Computed values

Compound, Case, Method, Remark, Result
reaction Ir(CH2CHCHCH2)(Cp)* → Ir(Cp)* + CH2CHCHCH2* on Ir(211), -, harmonic transition-state theory on r²SCAN+rVV10//rev-vdW-DF2, the same calculation in rev-vdW-DF2 missed its lab check on barriers, "log10 of the forward rate constant in s⁻¹ (200 °C) 11.9; log10 of the forward rate constant in s⁻¹ (300 °C) 12.1; log10 of the forward rate constant in s⁻¹ (400 °C) 12.3; log10 of the backward rate constant in s⁻¹ (300 °C, per site at unit coverages) -4.8; log10 of the reaction probability per collision from the gas (300 °C) 0.0"
dissociation of adsorbed cyclo[C(CHCH3)CHCHCHCHCH] into cyclo[C(CHCH2)CHCHCHCHCH]* and H* on Ru(0001), -, harmonic transition-state theory on optB88-vdW//rev-vdW-DF2, the same calculation in rev-vdW-DF2 missed its lab check on barriers, "log10 of the forward rate constant in s⁻¹ (200 °C) 6.2; log10 of the forward rate constant in s⁻¹ (300 °C) 7.4; log10 of the forward rate constant in s⁻¹ (400 °C) 8.3; log10 of the backward rate constant in s⁻¹ (300 °C, per site at unit coverages) 4.7"
Al(CH3)2ClF(ads) → Al(CH3)2F(ads) + Cl(ads) on Al-terminated γ-TiAl(110), -, harmonic transition-state theory on r²SCAN+rVV10//rev-vdW-DF2, the same calculation in rev-vdW-DF2 missed its lab check on barriers; the slab's lower magnetic state isn't used, "log10 of the forward rate constant in s⁻¹ (200 °C) 6.9; log10 of the forward rate constant in s⁻¹ (300 °C) 7.8; log10 of the forward rate constant in s⁻¹ (400 °C) 8.5; log10 of the backward rate constant in s⁻¹ (300 °C, per site at unit coverages) 9.6"
reaction C2H5* → CH3* + CH2* on Ru/Si-terminated CsCl-type RuSi(110), -, harmonic transition-state theory on r²SCAN+rVV10//rev-vdW-DF2, the same calculation in rev-vdW-DF2 missed its lab check on barriers, "log10 of the forward rate constant in s⁻¹ (200 °C) -4.8; log10 of the forward rate constant in s⁻¹ (300 °C) -1.8; log10 of the forward rate constant in s⁻¹ (400 °C) 0.4; log10 of the backward rate constant in s⁻¹ (300 °C, per site at unit coverages) 2.2"
the reaction cyclo[C(CH2CH3)(SiH2)CHCHCHCH]* → cyclo[C(CH2CH3)(SiH)CHCHCHCH]* + H* on Ni/Si-terminated NiSi(111), -, harmonic transition-state theory on rev-vdW-DF2, "this method missed its lab check on barriers; the surface itself rearranges; a lower path, on which other bonds change too, may exist; the barrier may be too low, as DFT didn't follow the whole path", "log10 of the forward rate constant in s⁻¹ (200 °C) 10.7; log10 of the forward rate constant in s⁻¹ (300 °C) 11.1; log10 of the forward rate constant in s⁻¹ (400 °C) 11.4; log10 of the backward rate constant in s⁻¹ (300 °C, per site at unit coverages) 4.8"
reaction IrCp(CO)2* → Ir(CO)2* + (Cp)* on Si-terminated IrSi(011) (axes b < a < c), -, harmonic transition-state theory on optB88-vdW//rev-vdW-DF2, the same calculation in rev-vdW-DF2 missed its lab check on barriers, "log10 of the forward rate constant in s⁻¹ (200 °C) 12.8; log10 of the forward rate constant in s⁻¹ (300 °C) 12.9; log10 of the forward rate constant in s⁻¹ (400 °C) 13.0; log10 of the backward rate constant in s⁻¹ (300 °C, per site at unit coverages) 2.5; log10 of the reaction probability per collision from the gas (300 °C) 0.0"
"loss of one F atom from adsorbed AlF2 to the Al/Ir-terminated IrAl(110) surface, leaving AlF* and F*", -, harmonic transition-state theory on optB88-vdW//rev-vdW-DF2, the same calculation in rev-vdW-DF2 missed its lab check on barriers, "log10 of the forward rate constant in s⁻¹ (200 °C) 3.0; log10 of the forward rate constant in s⁻¹ (300 °C) 4.8; log10 of the forward rate constant in s⁻¹ (400 °C) 6.1; log10 of the backward rate constant in s⁻¹ (300 °C, per site at unit coverages) 11.3"
the reaction H2O* + I* → HI* + OH* on Rh(111), -, harmonic transition-state theory on optB88-vdW//rev-vdW-DF2, the same calculation in rev-vdW-DF2 missed its lab check on barriers, "log10 of the forward rate constant in s⁻¹ (200 °C, per site at unit coverages) -7.7; log10 of the forward rate constant in s⁻¹ (300 °C, per site at unit coverages) -4.3; log10 of the forward rate constant in s⁻¹ (400 °C, per site at unit coverages) -2.0; log10 of the backward rate constant in s⁻¹ (300 °C, per site at unit coverages) 11.6"
SiFI3(a) → SiFI2(a) + I(a) on the Si-terminated (111) face of NiSi2, -, harmonic transition-state theory on optB88-vdW//rev-vdW-DF2, the same calculation in rev-vdW-DF2 missed its lab check on barriers; the saddle is mainly another motion than the bond's breaking, "log10 of the forward rate constant in s⁻¹ (200 °C) 10.3; log10 of the forward rate constant in s⁻¹ (300 °C) 10.7; log10 of the forward rate constant in s⁻¹ (400 °C) 11.0; log10 of the backward rate constant in s⁻¹ (300 °C, per site at unit coverages) 0.4; log10 of the reaction probability per collision from the gas (300 °C) -0.3"
"cyclo[CH(SiCl2)CHCHCHCH]_ads → Cp_ads + SiCl2_ads on PtSi(011) (Si termination, b < a < c)", -, harmonic transition-state theory on optB88-vdW//rev-vdW-DF2, the same calculation in rev-vdW-DF2 missed its lab check on barriers, "log10 of the forward rate constant in s⁻¹ (200 °C) -1.6; log10 of the forward rate constant in s⁻¹ (300 °C) 1.0; log10 of the forward rate constant in s⁻¹ (400 °C) 2.9; log10 of the backward rate constant in s⁻¹ (300 °C, per site at unit coverages) 6.1"
reaction TiBr4* + Si* → TiBr3* + SiBr* on Si-terminated C54-TiSi2(111) precovered with 8.8 Si per nm², 1.36 nm² cell, harmonic transition-state theory on optB88-vdW//rev-vdW-DF2, "the same calculation in rev-vdW-DF2 missed its lab check on clean surfaces' barriers; may be too fast, as any rise to the separated fragments isn't counted", "log10 of the forward rate constant in s⁻¹ (200 °C, per site at unit coverages) 5.0; log10 of the forward rate constant in s⁻¹ (300 °C, per site at unit coverages) 6.3; log10 of the forward rate constant in s⁻¹ (400 °C, per site at unit coverages) 7.2"
the reaction NH* → H* + N* on Mo(110) precovered with 12.5 NH per nm², 1.12 nm² cell, harmonic transition-state theory on optB88-vdW//rev-vdW-DF2, "the same calculation in rev-vdW-DF2 missed its lab check on clean surfaces' barriers; the layer rearranges into a higher form than its reference, and a lower one may exist", log10 of the forward rate constant in s⁻¹ (200 °C) -0.4; log10 of the forward rate constant in s⁻¹ (300 °C) 2.0; log10 of the forward rate constant in s⁻¹ (400 °C) 3.7
the reaction Mo(OH)* → MoO* + H* on Mo/N-terminated β-Mo2N(001), -, harmonic transition-state theory on rev-vdW-DF2, this method missed its lab check on barriers, "log10 of the forward rate constant in s⁻¹ (200 °C) 0.9; log10 of the forward rate constant in s⁻¹ (300 °C) 2.7; log10 of the forward rate constant in s⁻¹ (400 °C) 4.0; log10 of the backward rate constant in s⁻¹ (300 °C, per site at unit coverages) -1.0"
"HI* + O* → OH* + I* on tetragonal MoSi2 (112), Si-terminated surface", -, harmonic transition-state theory on rev-vdW-DF2, this method missed its lab check on barriers; the surface itself rearranges, "log10 of the forward rate constant in s⁻¹ (200 °C, per site at unit coverages) 12.2; log10 of the forward rate constant in s⁻¹ (300 °C, per site at unit coverages) 12.1; log10 of the forward rate constant in s⁻¹ (400 °C, per site at unit coverages) 12.0; log10 of the backward rate constant in s⁻¹ (300 °C, per site at unit coverages) -1.7"
reaction Rh(acac)(CO)2* → Rh(CO)2* + acac* on Si-terminated MnP-type RhSi(011) (axes b < a < c), acac: acetylacetonate, harmonic transition-state theory on r²SCAN+rVV10//rev-vdW-DF2, the same calculation in rev-vdW-DF2 missed its lab check on barriers, "log10 of the forward rate constant in s⁻¹ (200 °C) 10.9; log10 of the forward rate constant in s⁻¹ (300 °C) 11.3; log10 of the forward rate constant in s⁻¹ (400 °C) 11.5; log10 of the backward rate constant in s⁻¹ (300 °C, per site at unit coverages) 4.2; log10 of the reaction probability per collision from the gas (300 °C) 0.0"
reaction H2O* + Cl* → HCl* + OH* on the Co(0001) surface, -, harmonic transition-state theory on rev-vdW-DF2, this method missed its lab check on barriers, "log10 of the forward rate constant in s⁻¹ (200 °C, per site at unit coverages) 1.3; log10 of the forward rate constant in s⁻¹ (300 °C, per site at unit coverages) 3.4; log10 of the forward rate constant in s⁻¹ (400 °C, per site at unit coverages) 4.9; log10 of the backward rate constant in s⁻¹ (300 °C, per site at unit coverages) 12.1"